Simulation summary

compound & symmetry & functional & ΔE_f [eV atom⁻¹] \\
\hline
Pt2TiSc & Pmma & r²SCAN & -1.11 \\
RhTlCs2F6 & Fm-3m & r²SCAN & -2.42 \\
Ce3Pt4 & R-3 & r²SCAN & -1.18 \\
half-Heusler SnAuSc & - & r²SCAN & -0.85 \\